* Si(001)-(2×1) with SB steps having rebonded edges and H passivation away from the reaction site, reaction PH3(g) → PH2* + H* (dissociative adsorption) at the two atoms of the upper terrace's last dimer (bare Si and bare Si), in-plane supercell area 4.73 nm²: HSE06-D3(BJ)//r²SCAN+rVV10 with a ωB97M-V cluster correction (remark: not checked against measurements) energy of adsorption before reaction, with negative values for bound states -0.94 eV, E(product) − E(separated reactants) -2.44 eV
* pristine Pt(111), reaction Ru(tmm)(CO)3 → Ru(tmm)(CO)2* + CO* (Ru(tmm)(CO)3 = tricarbonyl(trimethylenemethane)ruthenium) at a full inhibitor layer of acetylacetone (enol) (bound by Hacac → C5H7O2* + ½ H2; 2.4 per nm²), in-plane cell area 1.67 nm²: r²SCAN+rVV10 (remark: not checked against measurements; a higher saddle may lie on the way; from a constrained structure, not a true saddle) ΔE_TS (vs. separated reactants) 1.93 eV, transition-state energy relative to the adsorbed state 2.62 eV, ΔE_TS = E_TS(with inhibitor) − E_TS(without inhibitor), best site on each surface 5.63 eV
* zincblende Ge0.5Si0.5 (space group F-43m, cubic), Re substituting for Si, ordered cell, defect charge -1, defect density 1e20 cm⁻³, scattering by free carriers not included: PBEsol (partly with r²SCAN force constants) + T-matrix and Boltzmann transport (remark: the same calculation in r2SCAN missed its lab check on dopants that give free carriers; the real, disordered material conducts heat much less well) κ_L (300 K, defect mass perturbation only) 40.7 W/m-K, lattice thermal conductivity κ_L at 300 K including only the force-constant perturbation of the defect 64.2 W/m-K
* isolated Mg atom on unsupported graphene with a divacancy whose rim has 4 C sites occupied by O: HSE06+rVV10 on r²SCAN+rVV10 geometries (remark: the same calculation in r2SCAN+rVV10 missed its lab check; the top is a crossing of two electronic states; may not be converged) E_TS (through-sheet penetration, free atom = 0) -0.45 eV, energy of the penetration transition state referenced to the adatom on the pristine sheet -0.28 eV
* an isolated pair of neutral N and Ar atoms, lowest electronic state found, relative to the separate atoms: scalar-relativistic CCSD(T) (remark: not checked against measurements) pair potential V(r) at r = 0.1 Å 9427.0 eV, pair potential V(r) at r = 0.125 Å 6630.1 eV, pair potential V(r) at r = 0.15 Å 4909.5 eV, pair potential V(r) at r = 0.2 Å 2941.6 eV, pair potential V(r) at r = 0.25 Å 1872.7 eV, pair potential V(r) at r = 0.3 Å 1244.1 eV
* Ca/Hf co-substituted wurtzite AlN with cation-site fractions of 16.7% Ca and 16.7% Hf, (0001) film, -3% biaxial strain, one Al32Ca8Hf8N48 SQS: r²SCAN+rVV10 (Z*_11 + Z*_22)/2 of Al, mean, with axis 3 along c 2.61 e, mean BEC of Al along c 2.72 e, (Z*_11 + Z*_22)/2 of Ca, mean, with axis 3 along c 2.23 e, mean BEC of Ca along c 2.22 e, (Z*_11 + Z*_22)/2 of Hf, mean, with axis 3 along c 3.55 e, mean BEC of Hf along c 3.69 e
* amorphous multicomponent oxide with In, Ga and Zn cations in a mole ratio of 1:3:2, interstitial H (charge 0; as H on metal; nearest metals Zn at 1.7 Å, Ga at 2.8 Å, Ga at 2.8 Å, Zn at 3.0 Å and Zn at 3.1 Å): r²SCAN (remark: not checked against measurements; a learned potential made the glass; the structure isn't a minimum in HSE06; this form is never the stable one in HSE06) overall ESR hyperfine broadening from In, Ga and H nuclei (standard deviation σ) 18.7 mT, second-moment width √M_2 of the full In, Ga and H ESR hyperfine envelope omitting the nucleus with the largest share of M_2 2.4 mT, unpaired-spin participation ratio relative to the cell size (about 170 atoms) 0.028
* the gas-phase dissociation PCl2(NHtBu) → PCl2 + NHtBu: PBE0-D3(BJ)//ωB97X-D3(BJ) (remark: not checked against measurements) energy required to break the bond at T = 0 K 3.18 eV
* dissociation of adsorbed SiHI2 into adsorbed SiHI and adsorbed I on the Si-terminated (021) surface of C49-TiSi2 (indexed with a < c < b): RPBE//rev-vdW-DF2 (remark: not checked against measurements; the surface itself rearranges) ΔE of reaction with adsorbates at infinite separation -0.98 eV
* amorphous TiO2 surface bearing 4.1 OH groups per nm², reaction O-H* + MoO2Cl2 → O-MoO2Cl* + HCl at a full inhibitor layer of 3-hexyne (bound by hexyne + H* → C6H11*; 2.7 per nm²), less one molecule per cell,, surface cell area 1.46 nm², p = 10 Pa: transition-state theory on rev-vdW-DF2//r²SCAN+rVV10 (remark: not checked against measurements; an unconfirmed saddle; one patch of a glass that a learned potential made; with estimated vibrations) Arrhenius activation energy of the reaction from the adsorbed state at 400 °C 0.06 eV, log10 of the surface reaction rate constant relative to the adsorbed state, k in s⁻¹, T = 400 °C 12.8, log10 of the backward rate constant (s⁻¹) at 400 °C 12.8, log10 of the reactive sticking probability at 400 °C -0.2
* clean (2×2)-reconstructed GaAs(111)A surface, neutral C atom on As's site, in-plane supercell area 1.66 nm²: HSE06-D3(BJ)//r²SCAN+rVV10 (remark: r2SCAN+rVV10 missed its lab check; a carrier lies partly on the slab's underside; its electronic state is in doubt) segregation energy from the sixth atomic layer to the second atomic layer (a fourfold site) (negative if favourable) -0.04 eV, segregation energy from the sixth atomic layer to the second atomic layer (a threefold site) (negative if favourable) 0.10 eV, segregation energy from the sixth to the fourth atomic layer, negative if favourable 0.14 eV
* (-111)-oriented monoclinic ZrO2 with a hydroxylated surface holding 2.3 terminal OH, 2.3 bridged OH and 2.3 H2O per square nanometre, surface O atom (bonded to 2 H and Zr; donating an H bond to O; level with the surface's top heavy atom; one of 3 alike): r²SCAN ΔSCF on r²SCAN+rVV10 geometries (remark: its lab check passed, but had no case like this) O 1s BE (vs. E_vac, one-point calibration to experiment) 537.91 eV, O 1s BE shift from the substrate signal 3.41 eV, initial-state O 1s chemical shift referenced to the substrate signal 1.30 eV, final-state relaxation term in BE(O 1s) − BE(substrate O 1s) 2.11 eV
* interstitial Cl in non-crystalline In-Zn oxide of metal ratio In:Zn = 1:2, at a site where it rests at charge -1 as a chloride ion, with Cl bonded to Zn at 2.60 Å, In at 2.64 Å, Zn at 2.69 Å, Zn at 2.77 Å, Fermi level at the conduction band minimum, against ½Cl2: HISS (remark: a learned potential made the glass; not checked against measurements; one site in one model) E_f (q = -1) -1.05 eV
* Ir(111), with a quarter layer of O in fcc hollows (2×2), surface Ir atom (bonded to 9 Ir, and to Cl of the adsorbate; 1.2 Å below the adsorbate-free surface's top heavy atom; one of 3 alike) beside reacted SiCl4 (split into Cl3Si (on Ir and O) and Cl (on Ir)), coverage 0.98 per nm²: PBEsol ΔSCF on r²SCAN+rVV10 geometries (remark: its lab check passed, but had no case like this; other products may be lower) Ir 4f7/2 core-level binding energy relative to E_F (calibrated against one experimental peak) 60.42 eV, Ir 4f7/2 BE shift from the substrate signal -0.39 eV
* amorphous multicomponent oxide with In, Ga and Zn cations in a mole ratio of 1:4:1, O atom (bonded to 3 Ga; 2.49 Å from the defect) at an O vacancy holding two H (charge +2; as one H on metal and a hydroxyl; the missing O was bonded to 1 In and 2 Ga; nearest metals Ga at 1.6 Å, Ga at 2.0 Å, In at 2.6 Å, Ga at 3.2 Å and Ga at 3.3 Å): r²SCAN (remark: not checked against measurements; a learned potential made the glass; without the cell's charged background, about 0.2 eV higher per unit of positive charge; with the core hole its sign may differ) ΔE_B(O 1s, initial state) with respect to the pristine-film O average 0.54 eV, ΔE_B(O 1s, initial state) with respect to the same site in the defect-free cell 0.00 eV
* gas-phase reaction Li(NH2) → Li + NH2: a collision-limit estimate on PBE0-D3(BJ) (remark: not checked against measurements) log10(k∞,max/s⁻¹) at 200 °C -15.2, log10(k∞,max/s⁻¹) at 300 °C -9.8, log10(k∞,max/s⁻¹) at 400 °C -6.0